rutile TiO2 (space group P42/mnm), Ru on Ti's site, charge 0, spin 1, about D2h symmetry, nucleus: Ti with 6 O at 1.91 to 1.99 Å, 3.59 Å from the atom with the most spin, mean of 4 alike by PBEsol on HSE06 geometries (remark: hardly checked against measurements for such a metal) => isotropic ⁴⁷Ti hyperfine coupling a -0.23 MHz, axial ⁴⁷Ti hyperfine coupling b (A∥ = a + 2b) -0.33 MHz